- F-covered AlN(0001) (3 F per 4 topmost Al), surface Al atom (bonded to F and 3 N; 1.7 Å below the adsorbate-free surface's top heavy atom) beside intact adsorbed AlMe2Cl, θ = 1.00 nm⁻²: r2SCAN ΔSCF on r2SCAN+rVV10 geometries (remark: its lab check passed, but had no case like this; the slab has an unscreened polarization field; at best metastable, as a reacted form is lower; a bond of the surface opens) final-state contribution to the Al 2p3/2 core-level shift relative to the substrate peak 0.41 eV